Simulation summary

## amorphous SiO2 bearing F, in a rearranged configuration, one impact of a neutral 50 eV Ar atom, incident at 30° from the normal, on a line that passes 1.22 Å from F at the top and 0.88 Å from O 3.1 Å below the top, slab at 0 K, depths below the host's highest atom, negative above it
r2SCAN molecular dynamics results
remark: one trajectory, not a mean; a learned potential made the glass
kinetic energy of the projectile (at 27.7 fs): 39.74 eV
kinetic energy of the projectile (at 32.4 fs): 39.84 eV
kinetic energy of the projectile (at 49.6 fs): 19.79 eV
kinetic energy of the projectile (at 53.8 fs): 16.89 eV
kinetic energy of the projectile (at 90.7 fs): 12.66 eV
kinetic energy of the projectile (at 127.4 fs): 4.67 eV

## diamond-cubic Ge (space group Fd-3m), Ga on Ge's site next to Sb on Ge's site, at the measured lattice, charge 0, atom: Ga with 3 Ge at 2.41 Å and 1 Sb at 2.61 Å, part of the defect
r2SCAN ΔSCF results
remark: such values missed their lab check, which had only other elements; one k-point can split like atoms by about 0.3 eV
core-level Ga 2p binding-energy shift (relative to Ga on Ge's site at charge -1): 0.44 eV
initial-state part of the Ga 2p shift (relative to Ga on Ge's site at charge -1): 0.43 eV
final-state (screening) part of the Ga 2p shift (relative to Ga on Ge's site at charge -1): 0.01 eV

## clean silicon (001) surface with a 2×1 reconstruction, reaction GeH3C4H9(g) → GeH2C4H9* + H* (dissociative adsorption) at facing atoms of two dimer rows (bare Si and bare Si), periodic surface cell, 2.36 nm²
HSE06-D3(BJ)//r2SCAN+rVV10 results
remark: not checked against measurements
adsorption energy before reaction (negative if bound): -1.02 eV
reaction energy (from the separated reactants to the product): -2.31 eV

## C6H6 adsorbed on Ru/Si-terminated CsCl-type RuSi(110) precovered with 14.4 Si per nm², 0.97 nm² cell
RPBE//rev-vdW-DF2 results
remark: the same calculation in rev-vdW-DF2 missed its lab check on clean surfaces; it binds differently on the clean surface
change in adsorption energy from the clean surface (positive if weaker): -0.43 eV

## GaAlSb2 (space group P-4m2), interstitial Mn, an ordered alloy
DD-RSH-CAM results
remark: a lower state may be missing; a further charge may be stable; this method missed its lab check
highest stable charge: 2 e
lowest stable charge: 0.00 e

## Cr impurity at the bcc-Mo Σ13(510)[001] STGB, solute on the Mo site 3.0 Å away from the interface plane, boundary area of 0.76 nm² per solute atom
r2SCAN results
remark: this method missed its lab check
segregation energy from a substitutional site in bulk Mo (negative if bound): -0.12 eV

## IrSi (space group Pnma), He trapped at a vacancy of Si
r2SCAN results
remark: not checked against measurements
log10 of the vacancies per host atom needed to trap half of the He (100 °C): -27.9
log10 of the vacancies per host atom needed to trap half of the He (400 °C): -16.0
log10 of the vacancies per host atom needed to trap half of the He (800 °C): -10.4

## BN (space group F-43m), recoiling N atom, primary knock-on atom with 4 bonds to B, initial velocity along [0.75 0.4 1], 54° from head-on with a bonded neighbor, aimed 0.9 Å wide of the N atom 2.4 Å ahead, 184-atom system at 0 K
r2SCAN molecular dynamics results
remark: not checked against measurements; from the kinematics of one head-on collision with a free atom
minimum H ion energy to give the threshold recoil (for any lasting damage): 124 eV
minimum He ion energy to give the threshold recoil (for any lasting damage): 45.0 eV
minimum B ion energy to give the threshold recoil (for any lasting damage): 31.6 eV
minimum F ion energy to give the threshold recoil (for any lasting damage): 31.8 eV
minimum Ar ion energy to give the threshold recoil (for any lasting damage): 40.5 eV
minimum As ion energy to give the threshold recoil (for any lasting damage): 58.6 eV

## an extra W atom in porous organosilicate glass (SiCOH) with two methyl groups to three Si, mean over cells' lowest sites
r2SCAN+rVV10 on r2SCAN geometries results
remark: not checked against measurements; the glass is a bond-switching model
transition level above valence band (+2/+1): 1.35 eV
transition level above valence band (+1/0): 2.63 eV

## Rh (space group Fm-3m), Cl-O pair (Cl on Rh's site and interstitial O), cell with 108 lattice sites, defect–defect distance 4.24 Å, 1 bridging host atom, O 4-fold coordinated to Rh
r2SCAN results
remark: not checked against measurements; the interaction reaches far, so further shells and periodic images may matter
binding energy (positive if they attract): 0.127 eV

## GaN(0001) partially Cl-terminated, 3 Cl to every 4 top-layer Ga, one impact of a neutral 25 eV Ar atom, θ = 0° from the surface normal, impact parameter b = 1.42 Å (Cl, height 1.8 Å) and 0.16 Å (Ga, depth 0.1 Å), T_slab = 0 K, depth = 0 at the topmost host atom, negative above
r2SCAN molecular dynamics results
remark: one trajectory, not a mean
distance from the projectile to its nearest atom (at 1.2 fs): 3.67 Å
distance from the projectile to its nearest atom (at 7.1 fs): 3.08 Å
distance from the projectile to its nearest atom (at 13 fs): 2.53 Å
distance from the projectile to its nearest atom (at 19.2 fs): 2.08 Å
distance from the projectile to its nearest atom (at 26.1 fs): 1.92 Å
distance from the projectile to its nearest atom (at 34 fs): 2.22 Å

## amorphous InGaZnO_x (In/Ga/Zn molar ratio 10/1/1), 6 Ga atoms, defect-free quenched configuration #5
r2SCAN results
remark: not checked against measurements; a learned potential made the glass
mean initial-state Ga 1s binding-energy shift (of the 5 bonded to 4 O, relative to the mean of all): 0.02 eV

## product adduct in the gas-phase ligand-exchange reaction of IrCl3 with AlH(CH3)2 to give IrHCl2 and Al(CH3)2Cl, triplet state
PBE0-D3(BJ)//ωB97X-D3(BJ) results
remark: not checked against measurements; strong spin-orbit coupling is left out
enthalpy at 298 K relative to the separated reactants: -315.1 kJ/mol

## 2H-WS2 (space group P63/mmc), defect pair of W-site Nb and an interstitial H atom, 2H polytype, at the measured lattice, charge 0, atom: W with 1 H at 1.84 Å and 6 S at 2.39 to 2.44 Å, 1.8 Å from the defect
r2SCAN results
Bader charge of W (ground state): 1.44 e
change in the Bader charge of W (from the perfect crystal): 0.08 e

## bond scission in C2H2* yielding CHC* + H* on Si-terminated HfSi(210) (axes chosen so that b < c < a)
optB88-vdW//rev-vdW-DF2 results
remark: the same calculation in rev-vdW-DF2 missed its lab check; the barrier may be too low, as DFT didn't follow the whole path
activation barrier from the adsorbed reactant: 1.22 eV
energy of the transition state relative to the gas-phase reactant: -1.07 eV

## amorphous Ga2O3, O atom (bonded to 3 Ga at 1.88 to 2.01 Å), defect-free, quenched sample 7
HSE06 on r2SCAN geometries results
remark: such values missed their lab check; a learned potential made the glass
quadrupole coupling C_Q of ¹⁷O: 4.99 MHz